DFT results

An O atom (bonded to 1 In and 3 Zn; 3.49 Å from the defect) at interstitial H (charge -1; as a hydroxyl; nearest metals Zn at 2.4 Å, Zn at 2.4 Å, Zn at 2.5 Å, In at 2.7 Å and Ga at 2.8 Å) in amorphous InGaZnO4 was studied in HSE06 on r2SCAN geometries (remark: such values missed their lab check; a learned potential made the glass; metals trap two of the electrons, and in HSE06 such forms are almost never as stable as charge +1; includes a lasting rearrangement of the glass), where its oxygen-17 quadrupolar coupling C_Q equals 2.19 MHz.

AlMe2Cl adsorbed on Si(111) with one F on each top Si atom (coverage 0.87 per nm², reacted: AlC2H6FCl (with F from the surface, on Si)) was studied in ωB97M-V//r2SCAN+rVV10 (remark: not checked against measurements; an idealized termination; counts from the monomer, though the vapour can be largely dimers; other products may be lower), where its ΔE_ads, reactive, from the gas phase (exothermic < 0) equals -0.80 eV.